Simulation summary

rev-vdW-DF2 gives the reaction CoCp(CO)2* → CoCp(CO)* + CO* on Co/Si-terminated CoSi2(110) (remark: this method puts whole depositions too far uphill) a reaction energy relative to isolated adsorbed species, without coadsorbate interactions of -1.24 eV.
ωB97M-V//r2SCAN+rVV10 predicts that the reaction CH3* + H* → CH4(g) (recombinative desorption) at two top atoms that face each other across a trough (In-CH3 and As-H) on otherwise unpassivated InAs(110) surface (surface cell area 1.57 nm²) (remark: not checked against measurements) has an overall reaction energy, products separated of -0.77 eV, an energy of reaction to the adsorbed products (desorption not included) of -1.00 eV and an energy needed to release the adsorbed product into the gas phase of 0.23 eV.
optB88-vdW//rev-vdW-DF2 gives the reaction Ir(acac)(CO)2* + H* → Ir(CO)2* + Hacac* on Ir(100) (Hacac: acetylacetone (enol), acac: acetylacetonate) (remark: this method puts whole depositions too far uphill) a reaction energy relative to isolated adsorbed species, without coadsorbate interactions of -0.42 eV.
r2SCAN+rVV10//rev-vdW-DF2 predicts that dissociation of cyclic CH(SiCl3)CHCHCHCH* into (Cp)* + SiCl3* on Si/Ti-terminated Ti5Si3(0001) (remark: not checked against measurements; run without spin, with rev-vdW-DF2's change with spin added; the program warned about an electronic state) has a reaction energy relative to isolated adsorbed species, without coadsorbate interactions of -2.58 eV.